Computed values

With rev-vdW-DF2, we obtain for subsurface H (interstitial) at stepped Ru(10-15) (the most weakly bound atom of an adsorbed layer of 9.9 H atoms/nm² (10 per cell), with the others left on the surface, most stable site up to 2.15 Å deep) a vibrational frequency of H in the fixed host (lowest of three modes) of 786 cm⁻¹, a vibrational frequency of H in the fixed host (middle of three modes) of 867 cm⁻¹ and a vibrational frequency of H in the fixed host (highest of three modes) of 1002 cm⁻¹.